Calculated properties

hcp Cu (space group P6_3/mmc), (0001) slab, 16.5 Å thick film
functional: LDA
remark: doubtful: it includes the strain energy of another functional's geometry
surface energy: 1.96 J/m²
expt.: Cu (phase not stated): mean surface energy 1.72 J/m² (at the melting point)

MgO (space group Fm-3m), (110) surface, 11.9 Å film
functional: PBE+D3
electron affinity: 2.16 eV
expt.: MgO (rocksalt, Fm-3m): electron affinity 0.85 eV (300 K)

AgLaSb2 (space group P4/nmm), Bi_Sb (4-fold site), doped with 12.5% bismuth
functional: r2SCAN
density of states within about 0.4 eV of the Fermi level: 0.332 states/eV per atom

Pd2GeSi (space group Pmn21), (100) surface, 5.1 Å film
functional: PBEsol
mean distance to the nearest neighbour: 2.408 Å
distance between the film's outermost nuclei: 3.317 Å
shortest distance between two atoms: 2.368 Å

2H-MoSe2, Nb_Mo, doped at 1 in 8, biaxially strained by +3.6% in the (0001) plane
functional: HSE06
remark: doubtful
net spin moment of the cell: 0.498 μB
largest spin moment on one atom: 0.131 μB

CrFeTe2 (space group P-3m1)
functional: PBEsol
volume: 18.5 Å³ per atom

Co2LaNi2Zn (space group Ama2)
functional: SCAN
remark: doubtful: it includes the strain energy of another functional's geometry
energy of mixing from LaNi4Zn and LaCo4Zn in the P-6m2 structure: 13.11 meV/atom

AuPb2Sn2 (space group Aea2), (100) surface, 10.4 Å film
functional: PET-MAD-S 1.6 (machine-learned potential)
surface energy: 0.43 J/m²

MoPt2-type Pt2V, (0 0 1) slab, 4.2 Å thick film
functional: r2SCAN+rVV10
remark: doubtful: it includes the strain energy of another functional's geometry
surface energy: 2.81 J/m²

ordered Mg0.5Cd0.25Zn0.25O (space group R3m), Al_Zn, 1/4 substitution
functional: PBE
remark: doubtful
net spin moment of the cell: 0.111 μB
largest spin moment on one atom: 0.018 μB

PtSi2Ti (space group Pmn2_1), (0 1 0) slab, 10.9 Å thick film
functional: PBEsol
mean distance to the nearest neighbour: 2.490 Å
distance between the film's outermost nuclei: 9.358 Å
shortest distance between two atoms: 2.421 Å

BiPd (space group P63/mmc), neutral Pd interstitial, 32-atom cell
functional: r2SCAN
density of states within about 0.4 eV of the Fermi level: 0.457 states/eV per atom